First-principles data

Crystal  Symmetry  Functional  Result
Ni₅Pt  Cmmm, orthorhombic  r²SCAN  resistivity × MFP, worst axis 6.09 ×10⁻¹⁶ Ω m²; charge-current spin polarization P_j 21 %
EuFe₂P₂  I4/mmm, tetragonal  r²SCAN  resistivity × MFP, worst axis 169 ×10⁻¹⁶ Ω m²
Al₂Cr  Cmcm, orthorhombic  r²SCAN  resistivity × MFP, worst axis 307 ×10⁻¹⁶ Ω m²
Al₄FeRu₃  I4/mmm, tetragonal  r²SCAN  resistivity × MFP, worst axis 14.5 ×10⁻¹⁶ Ω m²